interstitial O in amorphous InGaZnO4 of low density (5.24 g/cm³), at a site where it rests at charge 0 as a peroxide ion, with O bonded to Ga at 1.99 Å, In at 2.21 Å, and O bonded to Zn at 2.07 Å, In at 2.25 Å, Zn at 2.29 Å by hybrid DFT (HSE06) (remark: a learned potential made the glass; not checked against measurements, and a related check on crystals missed; a single hole may be bound too weakly; one site in one model; a lower form of another sort isn't counted) -> E$_{CBM}$ - E(0/-1) 0.33 eV, E(0/-1) - E$_{VBM}$ 2.16 eV